Mn3WO6 in R-3; r2SCAN+U (remark: the magnetic order is undecided); net moment: 0.50 μB per atom